Within HSE06, nitrogen on the oxygen site with added hydrogen near the interface of a-Al₂O₃ on a-InGaZn₄O₇ (2.2 angstroms inside the InGaZn₄O₇ (amorphous) from interface 1) (remark: one site in one model; not checked against measurements) is found to have a binding energy (positive if bound) relative to interstitial H 6.9 Å into the amorphous InGaZn₄O₇, Fermi level at the CBM of amorphous InGaZn₄O₇ of 0.58 eV.